TiN (100), bare, reaction [C7H6O]* + Mo(CO)6 → [C7H6O]Mo(CO)5* + CO at a full inhibitor layer of benzaldehyde (bound by benzaldehyde → benzaldehyde*; 2.2 per nm²), 1.78 nm² supercell; rev-vdW-DF2//r2SCAN+rVV10 (remark: not checked against measurements; its electronic state is in doubt; other bonds change too); reaction energy (from the separated reactants to the adsorbed products) 0.39 eV; reaction energy (from the separated reactants to the separated products) 0.61 eV
amorphous-like RuO2 layer on Ru(0001) with 3.8 surface OH per nm² (modelling Ru's native oxide), reaction [C5H7O2]* + MoCl5 → Cl* + [C5H7O2]MoCl4* at a full inhibitor layer of acetylacetone (enol) (bound by Hacac + OH* → C5H7O2* + H2O; 2.5 per nm²), 1.57 nm² supercell; rev-vdW-DF2//r2SCAN+rVV10 (remark: not checked against measurements; its electronic state is in doubt; one patch of a glass that a learned potential made); reaction energy (from the separated reactants to the adsorbed products) 0.50 eV